| Crystal | Symmetry | System | Method | Remark | ΔH_f (E_F = E_VBM + E_g/2) [eV] | Ground-state defect charge for E_F − E_V = E_g/2 [e] |
|---|---|---|---|---|---|---|
| stibnite Sb2S3 | Pnma | F(i) defect, with the pure elements as reservoirs | rev-vdW-DF2 with HSE06 band edges | a lower state may be missing; not checked against measurements | -2.63 | -1 |
| Al3InAs4 | P-43m | B(Al) defect, an ordered alloy, with the pure elements as reservoirs | rev-vdW-DF2 with HSE06 band edges | not checked against measurements | 2.00 | 0.00 |
| AlGaSb2 | P-4m2 | Zr(Ga) defect, an ordered alloy, with the pure elements as reservoirs | rev-vdW-DF2 with HSE06 band edges | not checked against measurements | 1.25 | 1 |